Simulation summary

formula & symmetry & case & functional & remark & result \\
\hline
tetragonal Al$_3$Nb (niobium trialuminide) & I4/mmm & complex of one Nb atom on an Al site and one Al vacancy, Al3Ti-type structure & RPBE & the same calculation in r2SCAN missed its lab check on diffusion in compounds; uses lower magnetic states in which it wasn't relaxed & activation energy for migration within the ab plane 1.31 eV; activation energy for diffusion in the basal plane (formation + migration), stoichiometric crystal at 300 °C 4.34 eV; activation energy for basal migration, measured from the lowest-lying metastable configuration on the path 0.54 eV; migration barrier along c 1.55 eV; Q∥c (formation plus migration), stoichiometric crystal at 300 °C 4.57 eV \\
Ge in place of Si with additional H near the interface of amorphous SiO$_2$ atop amorphous InGaZnO$_4$ in model 2 & - & at a depth of 2.5 Å in amorphous SiO$_2$ from interface 1 & DFT-r2SCAN & one site in one model; not checked against measurements & binding energy of H relative to a free H atom (positive if bound), Fermi level at the VBM of amorphous InGaZnO$_4$ 4.23 eV; energy gain on capture of a free H atom (positive if bound), Fermi level at the centre of the a-InGaZnO$_4$ gap 3.48 eV; H binding energy with E$_F$ at the conduction band edge of a-InGaZnO$_4$ (free-atom reference, positive = bound) 2.72 eV \\
Si$_3$N$_4$ (silicon nitride) & - & N PKA, beta-Si$_3$N$_4$ lattice, 182 atoms, 0 K, site with 3 Si nearest neighbours and on no triad axis, [0.21 -0.78 0.57 1] knock-on at 27° to an outgoing bond vector, extrapolating to pass 0.8 Å from a Si site after 1.5 Å, single run at recoil energy 24.8 eV & r²SCAN molecular dynamics & - & PKA displacement at t = 2.49 fs 0.45 Å; PKA displacement at t = 3.91 fs 0.66 Å; PKA displacement at t = 5.73 fs 0.85 Å; PKA displacement at t = 7.79 fs 1.00 Å; PKA displacement at t = 11.76 fs 1.28 Å; PKA displacement at t = 17.49 fs 1.66 Å \\
O-precovered Ru(0001) (0.25 ML, hcp sites, 2×2) & - & O atom (bonded to H and C; donating an H bond to O) of intact adsorbed HCOOH, adsorbed at a surface density of 0.99 × 10¹⁴ per cm² & r²SCAN on r²SCAN+rVV10 geometries & - & O Bader charge (ground state) -1.25 e; QTAIM charge of O in the presence of the core hole, including the hole's charge -0.77 e; Bader electrons gained by the adsorbate upon core-hole creation (overestimates the charge transfer) 0.55 \\
dissociation of adsorbed SiBrN(CH$_3$)$_2$ into SiN(CH$_3$)$_2$* and Br* on Si-terminated NbSi$_2$(10$\bar{1}$2) & - & - & r²SCAN+rVV10//rev-vdW-DF2 & the same calculation in rev-vdW-DF2 missed its lab check & activation barrier relative to the adsorbed reactant 0.73 eV \\
slab model of the monoclinic ZrO$_2$ ($\bar{1}$01) surface (P21/c, free-standing, 8 cation layers) & - & each face with 3 extra O in peroxide form per 35 Å² surface cell & PBEsol on r²SCAN+rVV10 geometries & not checked against measurements & surface energy per unit area (mean of both faces, relative to the crystal and free O2 at 0 K) 1.77 J/m2; energy measured from the monoclinic (P21/c) bulk and a reservoir of free O$_2$ at 0 K 488.4 meV per cation; E$_{ads}$ per O bound as peroxide (vs. bare film + O$_2$, negative if favorable) 0.315 eV; absolute vacuum-level difference between the two surfaces 0.00 eV \\
a-InGaZnO$_4$ (cooling rate 270 K/ps) & - & O atom (bonded to 1 In, 2 Ga and 1 Zn; 3.92 Å from the defect) at interstitial H (charge -1; as a hydroxyl; nearest metals Ga at 2.4 Å, In at 2.6 Å, In at 2.6 Å, Zn at 3.0 Å and Ga at 3.2 Å) & LAK on r²SCAN geometries & such values missed their lab check; a learned potential made the glass; it may ionize in a larger cell; metals trap two of the electrons, and in HSE06 such forms are almost never as stable as charge +1; includes a lasting rearrangement of the glass & NQCC C_Q for ¹⁷O -2.50 MHz \\
reaction Al(N(CH3)2)(dmap)* → Al(N(CH3)2)* + dmap* on Al-terminated θ-CuAl2(001) & - & dmap: 1-dimethylamino-2-propoxide & harmonic transition-state theory on RPBE//rev-vdW-DF2 & - & log10 k$_f$(200 °C) in s⁻¹ -2.2; log10 k$_f$(300 °C) in s⁻¹ 0.5; log10 k$_f$(400 °C) in s⁻¹ 2.4; log10 of the reverse rate constant in s⁻¹ at 300 °C, per site at unit coverages 0.4 \\
NiSi(010) (clean surface, Pnma indexing, b = shortest axis) & - & Cl atom (bonded to Ta; Cl-Ta 2.35 Å) of intact adsorbed TaCl5, adsorbed at a surface density of 0.89 × 10¹⁴ per cm² & PBEsol ΔSCF on r²SCAN+rVV10 geometries & not checked against measurements; the thin slab distorts; the surface is metastable, as it has a lower form; at best metastable, as a reacted form is lower; a charge-transfer final state, so the main line may lie higher & Cl 2p3/2 binding energy shift relative to Cl bonded to Ta in gas-phase TaCl$_5$ (2.27 Å from its heavy neighbor), with the adsorbate-free surface's work function added -3.32 eV \\
α-cristobalite SiO2(101) with 4.9 single silanols per nm² & - & surface O atom (bonded to Si, and to Si of the adsorbate; level with the adsorbate-free surface's top heavy atom) beside the adsorbed product of the step O-SiMe2(NMe2)* + HCOOH → O-SiMe2(O2CH)* + HNMe2 (earlier: SiMe2(NMe2)2 binds at O-H and loses NMe2 as HNMe2), coverage 0.61 per nm² & r²SCAN on r²SCAN+rVV10 geometries & the product may have lower forms & O Bader charge (ground state) -1.63 e; QTAIM charge of O in the presence of the core hole, including the hole's charge -0.91 e \\
CH$_2$CHCH$_2$* on Ir(111) & - & cell cross-section 1.03 nm^2 & RPBE//rev-vdW-DF2 & - & adsorbate formation energy averaged over the layer, 1.0 nm⁻², with chemical potentials set by CH$_4$(g) and H$_2$(g) 2.87 eV; adsorbate formation energy averaged over the layer, 1.9 nm⁻², with chemical potentials set by CH$_4$(g) and H$_2$(g) 2.94 eV; adsorbate formation energy averaged over the layer, 2.9 nm⁻², with chemical potentials set by CH$_4$(g) and H$_2$(g) 3.02 eV; adsorbate formation energy averaged over the layer, 3.9 nm⁻², with chemical potentials set by CH$_4$(g) and H$_2$(g) 3.22 eV; adsorbate formation energy averaged over the layer, 4.8 nm⁻², with chemical potentials set by CH$_4$(g) and H$_2$(g) 3.75 eV; adsorbate formation energy averaged over the layer, 6.8 nm⁻², with chemical potentials set by CH$_4$(g) and H$_2$(g) 4.40 eV \\
clean TiN(100) & - & tricarbonyl(trimethylenemethane)ruthenium adsorbed on a full inhibitor layer of 1,2,4-triazole (bound by triazole → C2H2N3* + ½ H2; 5.6 per nm²), less one molecule per cell,, simulation cell cross-section 1.78 nm² & transition-state theory on r²SCAN+rVV10 & not checked against measurements; with estimated vibrations & Arrhenius E$_a$ for molecular desorption at 250 °C 0.86 eV; log10 A (s⁻¹), molecular desorption, 250 °C 17.6; log10(k$_{des}$/s⁻¹) for molecular desorption at 150 °C 7.3; log10(k$_{des}$/s⁻¹) for molecular desorption at 250 °C 9.3; log10(k$_{des}$/s⁻¹) for molecular desorption at 350 °C 10.6 \\
the aqueous cleavage of the Si-Cl bond of Si(SiH3)3-Cl (a cluster model of silicon after a halogen's etch) by HO2⁻ (keeping its O-O bond) & - & 3 further explicit waters, etchant at 1 mol/L, associative path & r²SCAN-D4/SMD//B3LYP-D4 & this method missed its lab check; the change with temperature is unreliable; rough, as its top isn't a saddle & log10(k$_{Eyring}$/s⁻¹) per bond at 80 °C with 1 mol/L etchant 6.0 \\
anatase polymorph of TiO$_2$ with 1 O-site vacancy and substitution of 1 Ti by Sr per 8 formula units & - & most stable arrangement identified, P1 cell fully relaxed at 0 GPa, ideal anatase axis convention with a ≤ b & DFT (LDA) & not checked against measurements; the anatase cell is probably only metastable; the anatase cell is partly reconstructed & lattice parameter a 3.576 Å; lattice constant b 3.756 Å; unit cell parameter c 10.393 Å; cell volume per formula unit 34.60 Å³; maximum deviation of the cell angles from 90° 6.0 deg \\
amorphous-phase Ga$_2$O$_3$ & - & O atom (bonded to 3 Ga at 1.84 to 2.01 Å) (the higher in coupling of 2 such), pristine, quenched model 3 & r²SCAN with semicore states & such values missed their lab check; a learned potential made the glass & NQCC C_Q for ¹⁷O 6.10 MHz \\
pristine ($\bar{1}$11) facet of m-HfO$_2$ & - & N atom (bonded to 3 H, and to Hf of the surface; donating an H bond to O) of intact adsorbed NH3, adsorbed at a surface density of 0.76 × 10¹⁴ per cm² & PBEsol ΔSCF on r²SCAN+rVV10 geometries & its lab check passed, but had no case like this & N 1s binding energy (referenced to the vacuum level of the adsorbate-free surface, calibrated to one measured line) 405.62 eV \\
clean W(110) surface & - & 1-hexene adsorbed, simulation cell cross-section 1.13 nm² & transition-state theory on rev-vdW-DF2//r²SCAN+rVV10 & this method missed its lab check on desorption & Arrhenius E$_a$ for molecular desorption at 250 °C 2.15 eV; log10(k$_{des}$/s⁻¹) for molecular desorption at 150 °C -6.4; log10(k$_{des}$/s⁻¹) for molecular desorption at 250 °C -1.5; log10(k$_{des}$/s⁻¹) for molecular desorption at 350 °C 1.8; log10(k$_{des}$/s⁻¹) for molecular desorption at 450 °C 4.2 \\
dissociation H$_2$SO$_3$ ⇌ HSO$_3$⁻ + H⁺ in water & - & ligand, in any protonation state: sulfite & r²SCAN-D4/SMD//B3LYP-D4 with 12 explicit outer waters & the method's mean absolute error on like measurements is 2.0 log units & pK_a at 25 °C -1.0 \\
the reaction HCOOH* → COOH* + H* on Mo(110) precovered with 2.7 CH2CHCH2 per nm² & - & 1.12 nm² cell & harmonic transition-state theory on r²SCAN+rVV10//rev-vdW-DF2 & the same calculation in rev-vdW-DF2 missed its lab check on clean surfaces' barriers & log10 k$_f$(200 °C) in s⁻¹ 13.0; log10 k$_f$(300 °C) in s⁻¹ 13.1; log10 k$_f$(400 °C) in s⁻¹ 13.1; log10 of the reverse rate constant in s⁻¹ at 300 °C, per site at unit coverages 3.8 \\
diamond cubic silicon & Fd$\bar{3}$m & divacancy (V2) (VSi–VSi), charge -1, spin 1/2, about Cs symmetry, nucleus: Si with 4 Si at 2.36 to 2.37 Å, 3.9 Å from the atom with the most spin, mean of 2 alike & r²SCAN on HSE06 geometries & the ground state is unsure; may not be the lowest state of this charge; may be spin-contaminated; not the lowest state that a search found & Voronoi atomic spin population ρ 0.027 electrons \\
SiMe3Cl adsorbed on bare wurtzite ZnO(10-10) & - & coverage 0.75 per nm², reacted: split into SiC3H9 (on O) and Cl (on Zn), 1 Si-Cl bond opened & rev-vdW-DF2//r²SCAN+rVV10 & not checked against measurements; other products may be lower & E$_{ads}$ for reactive adsorption from the gas phase (negative if exothermic) -1.97 eV \\
ion-pair dissociation of gaseous OF into O⁺ and F⁻ by electron impact & - & - & PBE0-D3(BJ)//ωB97X-D3(BJ) & not checked against measurements & minimum energy thermochemically required for the reaction at 0 K 12.88 eV \\
perovskite cell of 8 CaTiO$_3$ units with 7 of its titanium atoms replaced by hafnium & - & single quasirandom supercell with P$\bar{1}$ symmetry at zero stress & HSE06 on r²SCAN+rVV10 geometries & not checked against measurements & calculated bandgap energy 4.97 eV \\
an isolated pair of neutral Ar atoms & - & lowest electronic state found, classical scattering by the repulsive part of the potential, by centre-of-mass energy & scalar-relativistic PBE0 & the same calculation in r2SCAN missed its lab check on noble gases' repulsion below 80 eV & diffusion cross-section Q⁽¹⁾ at E = 100 eV 3.72 Å²; diffusion cross-section Q⁽¹⁾ at E = 300 eV 2.05 Å²; diffusion cross-section Q⁽¹⁾ at E = 1000 eV 0.894 Å²; diffusion cross-section Q⁽¹⁾ at E = 3000 eV 0.383 Å² \\
the gas-phase dissociation Al(O)H → AlH + O & - & - & ωB97M-V//ωB97X-D3(BJ) & not checked against measurements & bond strength (BDE, 0 K) 5.09 eV \\
amorphous InGaZn$_4$O$_7$ capped with amorphous Al$_2$O$_3$ & - & Zn atom (bonded to 3 O at 1.93 to 2.00 Å; 0.2 Å into the amorphous InGaZn4O7 from the interface) in a stack & HSE06 ΔSCF & atoms' shifts narrowly missed their lab check; one small model of the interface & Zn 2p chemical shift from the average binding energy in the bulk-like region of the amorphous InGaZn$_4$O$_7$ 1.29 eV \\
Si(001)-supported HfO$_2$/SiO$_2$ containing Al dopants & - & Si atom (bonded to 3 Si at 2.28 to 2.40 Å; 0.0 Å from the defect's centre; 1.0 Å into the Si from the Si/SiO2 interface at the channel's lower face) at a Si dangling bond (backed by three Si) (charge +1; 1.0 Å into the Si from the Si/SiO2 interface at the channel's lower face) in a stack & DFT-HSE06 & one small model of the interface & IAO partial charge on Si in the ground state 0.23 e \\
cubic Al (aluminum) & Fm$\bar{3}$m & substitutional Mn-Mn pair on Al sites, supercell of 108 sites, antiferromagnetically aligned pair, relaxed distance 4.87 Å, unrelaxed 4.88 Å, 2 shared host neighbours & DFT-r2SCAN & not checked against measurements & energy of another magnetic state above this one (with parallel moments) 0.050 eV \\
a 5-atom Ni cluster on θ-TaN(0001), with a full layer of NH in the places of the next N & - & lowest heaped or upright form & DFT-PBEsol & an idealized termination & min. d(Ni–Ni), intracluster 2.13 Å; shortest bond length to surface N 1.89 Å; sum of the Bader charges of the cluster atoms 0.81 e; Hirshfeld-partitioned net spin moment on the supported cluster 3.2 μ_B; energy to detach the cluster from the support with its shape held frozen (positive if bound) 4.80 eV \\
gas-phase reaction P(SiH3)Cl2 → PCl2 + SiH3 & - & - & CCSD(T)//PBE0-D3(BJ) & - & reaction enthalpy for bond cleavage at 298 K 251.5 kJ/mol \\
gaseous FeCpCl(CO)⁻ & - & quartet, anion of: carbonylchloro(cyclopentadienyl)iron & B2GP-PLYP-D3(BJ)//ωB97X-D3(BJ) & a ground state's spin is unsure; spin-contaminated & electronic energy difference E(doublet) − E(quartet) 0.03 eV \\
reaction Ir(acac)* + H* → Ir* + Hacac* on Al/Ir-terminated IrAl(110) & - & Hacac: acetylacetone (enol), acac: acetylacetonate & optB88-vdW//rev-vdW-DF2 & this method puts whole depositions too far uphill & reaction energy at infinite separation of the adsorbed species 0.53 eV \\